{"formula": "(101)-oriented triclinic La17YSc6O36 surface", "sg": "P1", "xc": "r²SCAN", "remark": "may be polar", "surface formation energy [J m⁻²]": 1.15}
{"formula": "(11-20)-oriented rhombohedral Pd6Al surface", "sg": "R-3m", "xc": "r²SCAN", "work function Φ [eV]": 4.97}
{"formula": "SrRh2As2", "sg": "I4/mmm", "xc": "r²SCAN", "formation energy from the elements [eV atom⁻¹]": -0.90}
{"formula": "8H-SiC", "case": "iron atom occupying a silicon lattice site", "xc": "r2SCAN, against HSE06's band edges", "donor ionization energy ΔED from the conduction band edge [eV]": 1.70, "defect acceptor level above the valence band edge [eV]": 1.51, "ionization energy of the deepest defect level, measured from the nearer band edge [eV]": 1.15}
{"formula": "monoclinic TlSc11Al12N24", "sg": "Pm", "xc": "r²SCAN", "formation energy from the elements [eV atom⁻¹]": -1.59}
{"formula": "monoclinic Cu2ZnGeSe2S2", "sg": "C2", "xc": "r²SCAN", "formation energy from the elements [eV atom⁻¹]": -0.50}
{"formula": "(001)-oriented triclinic Sr2BiV3O11 surface", "sg": "P-1", "xc": "the study of adsorption in HSE06 (starting from r2SCAN's structures)", "HSE06 adsorption energy of H [eV]": -0.24}
{"formula": "VWO4", "sg": "Pbcn", "case": "(001) surface", "xc": "RPBE", "E_ads(H) from RPBE [eV]": 0.08, "E_ads(S) from RPBE [eV]": -0.02, "difference in energy of adsorption (H minus S) at the GGA-RPBE level [eV]": 0.10}